Simulation summary

C3 Cd1 N3 Rb1 S3 (P2_1/c, No. 14) by r²SCAN shifted to the HSE06 gap → onset of direct absorption at 1 per μm 4.63 eV, computed onset above band gap 0.15 eV, onset of direct absorption at 10 per μm 5.08 eV, direct absorption at 589 nm 0.00 per μm, efficiency of an ideal solar cell 0.5 μm thick by direct absorption 0.0 %
Be1 Eu1 Gd2 O5 (P2_1/c, No. 14) by r²SCAN shifted to the HSE06 gap → onset of direct absorption at 1 per μm 2.80 eV, computed onset above band gap 0.12 eV, onset of direct absorption at 10 per μm 2.98 eV, direct absorption at 589 nm 0.00 per μm, efficiency of an ideal solar cell 0.5 μm thick by direct absorption 6.9 %
C3H7NO (P-1, No. 2) by r²SCAN+rVV10 shifted to the HSE06 gap → onset of direct absorption at 1 per μm 5.85 eV, computed onset above band gap 0.14 eV, onset of direct absorption at 10 per μm 6.14 eV, direct absorption at 589 nm 0.00 per μm, efficiency of an ideal solar cell 0.5 μm thick by direct absorption 0.0 %
Cl6 Li1 Sc1 V1 (P-31c, No. 163) by r²SCAN+U shifted to the HSE06 gap → onset of direct absorption at 1 per μm 3.40 eV, computed onset above band gap 0.16 eV, onset of direct absorption at 10 per μm 3.48 eV, direct absorption at 589 nm 0.00 per μm, efficiency of an ideal solar cell 0.5 μm thick by direct absorption 1.3 %
C10H12Br4CoN2 (P-1, No. 2) by r²SCAN+rVV10 shifted to the HSE06 gap → onset of direct absorption at 1 per μm 3.65 eV, computed onset above band gap 0.09 eV, onset of direct absorption at 10 per μm 5.05 eV, direct absorption at 589 nm 0.00 per μm, efficiency of an ideal solar cell 0.5 μm thick by direct absorption 0.7 %
Ca2 O5 U1 (P2_1/c, No. 14) by r²SCAN shifted to the HSE06 gap → onset of direct absorption at 1 per μm 4.57 eV, computed onset above band gap 0.52 eV, onset of direct absorption at 10 per μm 4.90 eV, direct absorption at 589 nm 0.00 per μm, efficiency of an ideal solar cell 0.5 μm thick by direct absorption 0.0 %
H6 K2 O6 Pd1 (R-3, No. 148) by r²SCAN shifted to the HSE06 gap → onset of direct absorption at 1 per μm 4.09 eV, computed onset above band gap 0.30 eV, onset of direct absorption at 10 per μm 4.94 eV, direct absorption at 589 nm 0.00 per μm, efficiency of an ideal solar cell 0.5 μm thick by direct absorption 0.0 %
F8 Li2 Ni3 (C2/m, No. 12) by r²SCAN+U shifted to the HSE06 gap → onset of direct absorption at 1 per μm 6.43 eV, computed onset above band gap 0.37 eV, onset of direct absorption at 10 per μm 6.93 eV, direct absorption at 589 nm 0.00 per μm, efficiency of an ideal solar cell 0.5 μm thick by direct absorption 0.0 %
Cr2 O11 Te4 (P2_1/c, No. 14) by r²SCAN+U shifted to the HSE06 gap → onset of direct absorption at 1 per μm 3.76 eV, computed onset above band gap 0.05 eV, onset of direct absorption at 10 per μm 4.73 eV, direct absorption at 589 nm 0.00 per μm, efficiency of an ideal solar cell 0.5 μm thick by direct absorption 0.4 %
Na2 Rb1 Se4 Ta1 (I-42m, No. 121) by r²SCAN+rVV10 shifted to the HSE06 gap → onset of direct absorption at 1 per μm 2.90 eV, computed onset above band gap 0.02 eV, onset of direct absorption at 10 per μm 3.19 eV, direct absorption at 589 nm 0.00 per μm, efficiency of an ideal solar cell 0.5 μm thick by direct absorption 5.8 %
Ba1 Cr1 F6 Rb1 (Imma, No. 74) by r²SCAN+U shifted to the HSE06 gap → onset of direct absorption at 1 per μm 5.17 eV, computed onset above band gap 0.49 eV, onset of direct absorption at 10 per μm 8.56 eV, direct absorption at 589 nm 0.00 per μm, efficiency of an ideal solar cell 0.5 μm thick by direct absorption 0.0 %
F6 K1 Na1 U1 (P-3, No. 147) by r²SCAN+U shifted to the HSE06 gap → onset of direct absorption at 1 per μm 4.54 eV, computed onset above band gap 0.84 eV, onset of direct absorption at 10 per μm 6.97 eV, direct absorption at 589 nm 0.00 per μm, efficiency of an ideal solar cell 0.5 μm thick by direct absorption 0.0 %
Ga2 O4 Zn1 (Imma, No. 74) by r²SCAN shifted to the HSE06 gap → onset of direct absorption at 1 per μm 4.42 eV, computed onset above band gap 1.05 eV, onset of direct absorption at 10 per μm 5.08 eV, direct absorption at 589 nm 0.00 per μm, efficiency of an ideal solar cell 0.5 μm thick by direct absorption 0.1 %
Er1 F1 O3 Se1 (P2_1/c, No. 14) by r²SCAN shifted to the HSE06 gap (remark: 4f levels left out) → onset of direct absorption at 1 per μm 6.03 eV, computed onset above band gap 0.17 eV, onset of direct absorption at 10 per μm 6.10 eV, direct absorption at 589 nm 0.00 per μm, efficiency of an ideal solar cell 0.5 μm thick by direct absorption 0.0 %
Mo1 Na2 O12 Te4 (C2/c, No. 15) by r²SCAN shifted to the HSE06 gap → onset of direct absorption at 1 per μm 3.79 eV, computed onset above band gap 0.10 eV, onset of direct absorption at 10 per μm 3.97 eV, direct absorption at 589 nm 0.00 per μm, efficiency of an ideal solar cell 0.5 μm thick by direct absorption 0.3 %
Lu4Al2O9 (P21/c) by r²SCAN shifted to the HSE06 gap → onset of direct absorption at 1 per μm 5.83 eV, computed onset above band gap 0.05 eV, onset of direct absorption at 10 per μm 6.93 eV, direct absorption at 589 nm 0.00 per μm, efficiency of an ideal solar cell 0.5 μm thick by direct absorption 0.0 %
Cl3 Hg2 K1 O3 S1 (Cmc2_1, No. 36) by r²SCAN+rVV10 shifted to the HSE06 gap → onset of direct absorption at 1 per μm 4.18 eV, computed onset above band gap 0.26 eV, onset of direct absorption at 10 per μm 4.72 eV, direct absorption at 589 nm 0.00 per μm, efficiency of an ideal solar cell 0.5 μm thick by direct absorption 0.0 %
NiHfTeO6 (P-31c) by r²SCAN+U shifted to the HSE06 gap → onset of direct absorption at 1 per μm 4.58 eV, computed onset above band gap 0.33 eV, onset of direct absorption at 10 per μm 5.27 eV, direct absorption at 589 nm 0.00 per μm, efficiency of an ideal solar cell 0.5 μm thick by direct absorption 0.0 %
Na1 Nd1 O2 (I4_1/amd, No. 141) by r²SCAN shifted to the HSE06 gap (remark: 4f levels left out) → onset of direct absorption at 1 per μm 5.12 eV, computed onset above band gap 0.19 eV, onset of direct absorption at 10 per μm 5.97 eV, direct absorption at 589 nm 0.00 per μm, efficiency of an ideal solar cell 0.5 μm thick by direct absorption 0.0 %
ordered Ba0.5Sr0.5F2 (I4_1/amd, No. 141) by r²SCAN shifted to the HSE06 gap → onset of direct absorption at 1 per μm 8.94 eV, computed onset above band gap 0.18 eV, onset of direct absorption at 10 per μm 9.52 eV, direct absorption at 589 nm 0.00 per μm, efficiency of an ideal solar cell 0.5 μm thick by direct absorption 0.0 %
C7H5Cl2NO2 (P2_12_12_1, No. 19) by r²SCAN+rVV10 shifted to the HSE06 gap → onset of direct absorption at 1 per μm 4.72 eV, computed onset above band gap 0.02 eV, onset of direct absorption at 10 per μm 4.72 eV, direct absorption at 589 nm 0.00 per μm, efficiency of an ideal solar cell 0.5 μm thick by direct absorption 0.0 %
CsCrO3(OH) (P21/c) by r²SCAN shifted to the HSE06 gap → onset of direct absorption at 1 per μm 4.42 eV, computed onset above band gap 0.04 eV, onset of direct absorption at 10 per μm 4.60 eV, direct absorption at 589 nm 0.00 per μm, efficiency of an ideal solar cell 0.5 μm thick by direct absorption 0.0 %
BaSnF6 (R-3m) by r²SCAN shifted to the HSE06 gap → onset of direct absorption at 1 per μm 8.09 eV, computed onset above band gap 0.52 eV, onset of direct absorption at 10 per μm 8.57 eV, direct absorption at 589 nm 0.00 per μm, efficiency of an ideal solar cell 0.5 μm thick by direct absorption 0.0 %
C10H18N2O6 (P2_1, No. 4) by r²SCAN+rVV10 shifted to the HSE06 gap → onset of direct absorption at 1 per μm 4.87 eV, computed onset above band gap 0.53 eV, onset of direct absorption at 10 per μm 5.35 eV, direct absorption at 589 nm 0.00 per μm, efficiency of an ideal solar cell 0.5 μm thick by direct absorption 0.0 %